Calculated properties

| Crystal | Functional | Remark | Result |
|---|---|---|---|
| glassy MoFeP (atomic ratio Mo:Fe:P = 54:40:6) | DFT (r2SCAN) | a learned potential made the glass; some cells are partly ordered | material density 9.02 g/cm^3 |
| Zr33.8Al1.8O52.8N11.6 glass | r2SCAN+rVV10 | a learned potential made the glass | material density 5.516 g/cm^3; E-modulus 144.644 GPa; mean cation coordination number 6.355; average bond length d_avg 2.135 Å; energy of formation ΔEf -3.243 eV atom⁻¹ |
| amorphous B57Ca18Si16Al9 oxide | r2SCAN+rVV10 | a learned potential made the glass | material density 2.386 g/cm^3; E-modulus 52.023 GPa; mean cation coordination number 4.046; average bond length d_avg 1.777 Å; energy of formation ΔEf -2.825 eV atom⁻¹ |
| amorphous Si92Sc8 oxynitride with 9% N | a learned potential | - | mass density ρm 2.374 g/cm^3; atomic density 69.559 atoms/nm³; mean cation coordination number 4.077 |